Calculated properties

crystal, symmetry, case, theory, VBM depth below vacuum [eV]
monoclinic PdSiSe3, C2/m, "(001) slab, top layer Se, then Si, from the bulk band edges", r2SCAN+rVV10, 5.78